DFT results

Y substituting for Sr in SrV2O6 in C2/m (1 in 6) was studied in HSE06 (remark: doubtful: it includes the strain energy of another functional's geometry), where its substitution energy E_sub equals -0.95 eV.

Aluminum incorporated on the gallium sublattice (site 1 of 4) in InGa4NAs4 in R3m (1 in 16) was studied in vdW-DF3-opt1, where its substitution energy E_sub equals -0.37 eV.

Sodium incorporated on the potassium sublattice in KCNSe in P21/c (1 in 8) was studied in PET-OMAD-S (machine-learned potential), where its substitution energy E_sub equals 0.40 eV.

Within r²SCAN+SOC, Te substituting for P (site 2 of 2) in Ga4NP3 in Pmm2 (1 in 12) (remark: doubtful: it includes the strain energy of another functional's geometry) is found to have a substitution energy E_sub of 1.18 eV.

Within r²SCAN+rVV10, copper incorporated on the silver sublattice (8-fold site) in SrAg4Zn intermetallic in P-6m2 (1 in 24) is found to have a substitution energy E_sub of 0.25 eV.

Phosphorus incorporated on the selenium sublattice (site 2 of 3) in ordered GaTe0.125Se0.375S0.5 in P1 (1 in 6) was studied in r²SCAN+D3(BJ), where its substitution energy E_sub equals 1.64 eV.

Within AM05, Sn substituting for Si (5-fold site) in SrPdSi3 in I4mm (1 in 27) (remark: doubtful: it includes the strain energy of another functional's geometry) is found to have a substitution energy E_sub of 0.40 eV.

Within PET-OMAD-S (machine-learned potential), zinc incorporated on the aluminum sublattice (site 2 of 3) in Y2AgAl8 intermetallic in Cmmm (1 in 24) is found to have a substitution energy E_sub of 0.09 eV.